[r2SCAN+rVV10] substrate-free HfO2 film 8 cation layers thick, cut parallel to the (100) plane of the tetragonal P42/nmc crystal, planes indexed using lattice constants 3.6, 3.6, 5.2 Å, after adsorption of 4 H2O on each face of the 37 Å² cell (remark: not checked against measurements; it may have no barrier to the lower form; some molecules are loosely bound and turn easily; sensitive to the arrangement of H; only metastable): deviation of the cation interplanar spacing d_2,3 from its bulk value (planes indexed from the higher-vacuum-level surface) = 6.5 %, deviation of the cation interplanar spacing d_4,5 from its bulk value (planes indexed from the higher-vacuum-level surface) = 3.3 %, deviation of the cation interplanar spacing d_5,6 from its bulk value (planes indexed from the higher-vacuum-level surface) = -3.3 %, deviation of the cation interplanar spacing d_6,7 from its bulk value (planes indexed from the higher-vacuum-level surface) = 7.7 %